Task: estimate the HSE06 on r2SCAN geometries result for an O atom (bonded to 2 In, 1 Ga and 1 Zn; 3.10 Å from the defect) at an O vacancy (charge 0; the missing O was bonded to 1 In, 1 Ga and 1 Zn; nearest metals Ga at 1.5 Å, Zn at 1.8 Å, In at 1.8 Å, In at 3.4 Å and Zn at 3.4 Å) in amorphous InGaZnO4 cooled from the melt at 3 K/ps (remark: such values missed their lab check; a learned potential made the glass).
Answer: ¹⁷O quadrupole coupling constant (C_Q) -2.89 MHz